At the r²SCAN-D4//ωB97X-D3(BJ) level, the gas-phase dissociative ionization e⁻ + CH2=C=CH2 → CH2C≡CH + H⁺ + 2 e⁻ (parent molecule: allene) shows a thermodynamic energy threshold E_thr at 0 K of 17.28 eV. At the PBEsol ΔSCF on r²SCAN+rVV10 geometries level, a surface Ru atom (bonded to H and 9 Ru; 1.2 Å below the adsorbate-free surface's top heavy atom) beside intact adsorbed SiMe4 on 0.25 ML O(hcp)/Ru(0001)-(2×2) (at a coverage of 0.99/nm²) (remark: its lab check passed, but had no case like this) shows a Ru 3d5/2 core-level binding energy relative to E_F (calibrated against one experimental peak) of 279.64 eV and a Ru 3d5/2 chemical shift referenced to the substrate's own Ru 3d5/2 line of -0.35 eV. At the HSE06 on r²SCAN geometries level, an O atom (neighbours Ga at 1.82 Å (which has 4 O), Zn at 1.93 Å (4 O), Zn at 1.93 Å (4 O); 3.33 Å from the defect) at an O vacancy holding one H (charge +1; as H on metal; the missing O was bonded to 1 Ga and 3 Zn; nearest metals Ga at 1.8 Å, Zn at 1.9 Å, Zn at 2.4 Å, Zn at 3.0 Å and Zn at 3.2 Å) in gallium zinc oxide (amorphous, 1 Ga per 2 Zn) (remark: such values missed their lab check; a learned potential made the glass; the sign means little, as η is near 1) shows a ¹⁷O C_Q of 4.62 MHz and an EFG asymmetry parameter η of 0.99. According to LAK on r²SCAN geometries, a metal with a share of the trapped electrons at an O vacancy (charge 0) in amorphous 2:3:1 indium-gallium-zinc oxide (remark: such values missed their lab check, which had only other elements; a learned potential made the glass; some sites may ionize in a larger cell) has an unsigned ¹¹⁵In QCC (C_Q), avg. of 5 In sites of 258 MHz, a lowest absolute value of C_Q(¹¹⁵In) across 5 sites occupied by indium of 102 MHz, a largest absolute ¹¹⁵In quadrupole coupling constant C_Q among 5 sites where the atom is In of 340 MHz and a SD (1σ) of abs(C_Q) for ¹¹⁵In over 5 In sites of 92 MHz. According to RPBE on r²SCAN geometries, indium interstitial in amorphous Ta₄N₅ (geometry-optimized from the largest cavities, site average) (remark: not checked against measurements; a learned potential made the glass; the glass settled further at some sites) has a solution energy with bulk indium as the reference state of 2.02 eV. At the r²SCAN+rVV10 level, the reaction Mo(NMe2)4 → Mo(NMe2)3* + NMe2* (with one of the surface's OH pulled off it and onto the Mo in the product's settled form, so that the unit has no bond to the surface; Mo(NMe2)4 = tetrakis(dimethylamido)molybdenum) on amorphous Al2O3 with 7.2 OH per nm² (1.11 nm² cell) (remark: this method missed its lab check on barriers; a higher saddle may lie on the way; a lower, reacted state exists; a structure isn't fully relaxed; crowded by its periodic images; one patch of a glass that a learned potential made; other bonds change too; the slab has a lower form) shows a surface reaction barrier starting from the adsorbed state of 1.48 eV. According to PBEsol + Boltzmann transport, Cl-adsorbed NiAl(110) surface in the CsCl structure, 1 Cl atom per cell (A = 93 Å² per surface cell) (remark: the same calculation in r2SCAN missed its lab check on pure metals) has a 1 - p (0 for a specular surface) of 0.406, a Δρ·d per surface, thick-film limit, averaged over current directions of 5.59 μΩ cm nm, a surface-scattering contribution to the resistivity–thickness product per surface, thick-film limit, current along [001] of 5.02 μΩ cm nm, a surface-scattering contribution to the resistivity–thickness product per surface, thick-film limit, current along [1-10] of 6.14 μΩ cm nm, a diffuse-scattering cross-section of a single defect of 19.9 Å² and a Δ(ρt) relative to the clean surface, per defect per nm² of 2.73 μΩ cm nm. According to r²SCAN+rVV10, the reaction B(C2H5)3(g) → B(C2H5)2* + C2H5* (dissociative adsorption; B(C2H5)2 goes to the N atom and C2H5 to the In atom) at two bonded surface atoms (bare In and bare N) on clean InN(10-10) (1.61 nm² cell) has a B-N bond length of the newly formed bond in the product of 1.45 Å and a C-In bond length of the newly formed bond in the product of 2.18 Å. According to r²SCAN molecular dynamics, a lattice Si atom given an initial recoil energy in SiC (space group P6₃mc) (4H, [-0.2 -0.8 1 0.35] PKA from one of the symmetry-inequivalent sites, CN = 4 (C), 192-atom box, 0 K, E_PKA = 67.5 eV, 54° off a NN direction, impact parameter b = 0.7 Å for Si at 4.3 Å downrange, single run) has a kinetic energy of the primary knock-on atom at 36.25 fs of 0.04 eV, a kinetic energy of the primary knock-on atom at 55.51 fs of 0.19 eV, a kinetic energy of the primary knock-on atom at 82.53 fs of 2.55 eV, a kinetic energy of the primary knock-on atom at 123.26 fs of 0.00 eV, a kinetic energy of the primary knock-on atom at 184.46 fs of 0.10 eV and a kinetic energy of the primary knock-on atom at 276.29 fs of 0.13 eV. According to rev-vdW-DF2//r²SCAN+rVV10, RuO4 adsorbed on a full inhibitor layer of (dimethylamino)dimethyl(octyl)silane (bound by SiMe2(nOct)(NMe2) → SiC12H28N* + ½ H2; 1.3 per nm²) on Cu (111), bare (1.48 nm² surface unit cell) (remark: not checked against measurements) has a non-dissociative adsorption energy (negative if bound) of -2.89 eV. At the r²SCAN with semicore states level, an In atom (bonded to 6 O at 2.12 to 2.30 Å) in amorphous In-Ga-Zn oxide (In:Ga:Zn = 1:1:2) (defect-free, quenched sample 6) (remark: such values missed their lab check, which had only other elements; a learned potential made the glass) shows a quadrupole coupling constant C_Q of ¹¹⁵In of -144 MHz. At the GGA-PBEsol level, the interface between two Si-terminated fluorite CoSi₂(111) slabs with 8.2 interfacial Cl atoms per nm² (aligned leads with parallel close-packed rows, layers given bottom to top) (remark: the same calculation in r2SCAN missed its lab check; an idealized interface; a small or negative work is unsure; a lower structure may exist) shows a work of separation at the weakest cut of 0.05 J/m². At the HSE level, In_Al point defect close to the interface of amorphous Al₂O₃ on amorphous InGaZn₄O₇ (0.2 Å deep in the a-InGaZn₄O₇ layer measured from interface 1, bonded to 5 O) (remark: one site in one model) shows a total spin magnetization in charge state 0 of 0.00 μ_B, a minimum bond length at the In atom (In–O bond), charge state 0 of 1.998 Å and a q_IAO(In), charge state 0 of 1.21 e. At the HSE06+D3(BJ)//r²SCAN+rVV10 level, Ag_6 cluster on α-cristobalite SiO₂(101) with 4.9 single silanols per nm² (lowest-energy structure found, unreacted with the surface) (remark: the same calculation in r2SCAN+rVV10 missed its lab check) shows a per-atom dissociation energy of the supported cluster into isolated adatoms of 1.32 eV, a cohesive energy per atom of the adsorbed cluster, including its bonding to the surface, vs. free atoms (positive = bound) of 1.62 eV and an energy required to break up into separate 4- and 2-atom clusters on the surface of 1.63 eV. According to r²SCAN+rVV10, a parallel PtS₂-on-HfS₂ heterobilayer sliding from the AbC AbC to the AbC BcA configuration (registry given bottom first, anions in caps, strained to a shared lattice constant a) (remark: not checked against measurements) has a unit-cell parameter of 3.574 Å, a biaxial lattice strain on HfS₂ of -1.47 %, a biaxial lattice strain on PtS₂ of 1.31 %, a change in the electrostatic potential step (top vacuum minus bottom vacuum) of 68.0 mV, a switchable 2D polarization (half the absolute change in out-of-plane dipole moment per unit area) of 0.301 pC/m and an interlayer binding energy (in AbC AbC stacking) of 18.75 meV/Å². At the r²SCAN + T-matrix level, N on O's site in ZnInGaO4 (space group R3m) (ordered model, (3 Ga + 1 Zn)-coordinated O site, neutral, 1 unpaired electron) (remark: not checked against measurements; leaves out scattering by the defect's spin or reorientation; the real, disordered material conducts heat much less well) shows a resonance frequency for phonon scattering of 2.5 THz.